Calculated properties

At the r2SCAN level, IrGa<sub>2</sub> (space group No. 225) shows a magnetic moment of 0.00 μB/atom.
At the HSE06 level, PtW8O23 (space group P1) shows a calculated E<sub>gap</sub> with SO coupling of 1.06 eV, a ρ of 7.45 g/cc and an E<sub>compound</sub> − E<sub>competing</sub> phases of 101 meV atom⁻¹.
At the r²SCAN+rVV10 level, Cs<sub>2</sub>AuH<sub>2</sub> (space group No. 139) shows a heat of formation of -0.26 eV atom⁻¹.
According to r2SCAN, LaBi<sub>2</sub>Cu<sub>3</sub>O<sub>3</sub>S<sub>3</sub> (space group No. 59) has a magnetic moment of 0.00 μB/atom.
According to r2SCAN, ScAlTe3 (space group Cmc21) has a calculated band gap of 1.01 eV.
According to r2SCAN, La6Ce3N10 (space group C2/m) has a bulk modulus B<sub>0</sub> of 113 GPa.
At the r2SCAN level, SrLaIr<sub>4</sub> (space group No. 166) shows a γ (most stable face and termination) of 0.98 J m⁻² and a WF of the most easily formed facet in its most stable termination of 1.80 eV.
At the r2SCAN level, Ta<sub>3</sub>In<sub>2</sub>C<sub>2</sub> (space group No. 164) shows a ρ of 12.12 g/cc, a cohesive energy of 6.76 eV atom⁻¹ and a total density of states (TDOS) at E<sub>F</sub> of 0.27 per eV per atom.
At the r²SCAN+U level, MoO(OH) (space group No. 62) shows a bulk modulus B<sub>0</sub> of 129 GPa.
According to r2SCAN, the (010) surface plane of BaCd<sub>2</sub>O<sub>3</sub> (space group No. 71) has an ionisation energy of 4.55 eV.
According to r2SCAN, the (102) surface plane of MgRh<sub>2</sub>IrSnGe (space group No. 62) has a workfunction of 4.13 eV.
At the r²SCAN+rVV10 level, NaMoAs (space group No. 176) shows a ρ of 4.62 g/cc, an E<sub>compound</sub> − E<sub>competing</sub> phases of 54 meV atom⁻¹ and a cohesive energy of 3.75 eV atom⁻¹.